DFT results

MgSrS2O8 (R-3) (biaxially strained by +3% in the (0001) plane, cell otherwise fixed) was studied in HSE06+BSE, where its Eb (lowest direct exciton) equals 1.159 eV and its BSE refractive index at 589 nm equals 1.679. Within HSE06+BSE, Cs3H2F (P-3m1) is found to have an Eb (lowest direct exciton) of 0.862 eV, an EX (lowest bright state) of 3.083 eV and a BSE refractive index at 589 nm of 1.908. Be2KCsBr6 (Cm) (biaxially strained by +1.5% in the (100) plane, cell otherwise fixed) was studied in HSE06+BSE, where its Eb (lowest direct exciton) equals 0.723 eV, its EX (lowest bright state) equals 4.974 eV and its BSE refractive index at 589 nm equals 1.845. Within HSE06+BSE, Sr2TeBr2 (R-3m) (uniaxial strain ε = +2.25% along [0001]) is found to have an Eb (lowest direct exciton) of 0.466 eV, an EX (lowest bright state) of 3.465 eV and a BSE refractive index at 589 nm of 2.197.